Computed values

crystal & space group & method & shear modulus [GPa] & Young's modulus [GPa] \\
\hline
tetragonal SnTiO$_{3}$ & P4mm & r2SCAN+U+rVV10 & 46 & 116 \\
rhombohedral Zr$_{5}$C$_{3}$Sb$_{2}$ & R$\bar{3}$m & r²SCAN & 74 & 192 \\
triclinic Cu$_{3}$MoSi$_{8}$P$_{12}$ & P1 & r²SCAN & 53 & 137 \\
Pd6Al5 & Immm & r²SCAN & 42 & 116 \\
monoclinic FeCa$_{2}$TeO$_{6}$ & P2$_{1}$/c & r2SCAN+U & 63 & 165 \\
monoclinic CrAgP$_{2}$Se$_{6}$ & C2/c & r2SCAN+rVV10 & 16 & 42 \\
tetragonal HgRh$_{2}$Mg$_{3}$ & P4/mmm & r²SCAN & 50 & 129 \\
triclinic ZnAg$_{2}$GeTeS$_{3}$ & P1 & r2SCAN+rVV10 & 18 & 47 \\
tetragonal Cr$_{2}$TeO$_{6}$ & P4$_{2}$/mnm & r²SCAN & 117 & 298 \\
anti-K2NiF4-type Sr$_{4}$P$_{2}$O & - & r²SCAN & 37 & 90 \\
YZr3Ir2 & Fd-3m & r²SCAN & 29 & 79 \\
orthorhombic SnMgN$_{2}$ & - & r²SCAN & 67 & 171 \\
rhombohedral V$_{2}$Sr$_{2}$BaO$_{8}$ & R$\bar{3}$m & r2SCAN+U & 40 & 103 \\
cubic Zr$_{3}$YN$_{4}$ & Pm$\bar{3}$m & r²SCAN & 160 & 393 \\
orthorhombic Sm$_{2}$BaTe$_{4}$ & Pnma & r²SCAN & 20 & 51 \\
tetragonal AgCu$_{2}$Lu$_{2}$ & P4/mbm & r²SCAN & 20 & 56 \\
tetragonal Sc$_{2}$SiSe & I4$_{1}$/amd & r2SCAN+rVV10 & 55 & 135 \\
tetragonal ZrGeSb & P4/nmm & PBEsol & 82 & 197 \\
tetragonal CrGeO$_{4}$ & I4$_{1}$md & r2SCAN+U & 137 & 348 \\
MgCoNi & Amm2 & r²SCAN & 61 & 159 \\
triclinic Cr$_{7}$BiBa$_{8}$F$_{40}$ & P1 & r2SCAN+U & 22 & 58 \\
orthorhombic RuScSi & - & r²SCAN & 59 & 158 \\
V3Mo2B6 & Cmmm & r²SCAN & 223 & 538 \\
monoclinic Zn$_{3}$CuNi$_{6}$ & P2$_{1}$/m & r²SCAN & 63 & 170 \\